Calculated properties

| compound | system | theory | remark | result |
|---|---|---|---|---|
| regular Si-Si bond near the interface of SiO2 on Si(001) under 1.5% biaxial compression | 1.5 Å into the Si from interface 1, at a site bonded to 1 O + 3 Si, Fermi level at the VBM of Si | HISS | one site in one model; not checked against measurements | formation energy from the neutral site as built, charge +2 1.00 eV |
| ordinary near-interface As–As bond in Al<sub>2</sub>O<sub>3</sub>/In<sub>0.5</sub>Ga<sub>0.5</sub>As(001) (As-terminated substrate) | 1.2 Å into the In0.5Ga0.5As from interface 2, the lower As-terminated (001) face of In0.5Ga0.5As against Al2O3, at a site bonded to 1 Al + 1 As + 1 Ga + 1 In, Fermi level at the VBM of In0.5Ga0.5As | hybrid DFT (HSE06) | one site in one model; a lower state of another sort isn't counted; not checked against measurements | formation energy from the neutral site as built, charge 0 0.00 eV |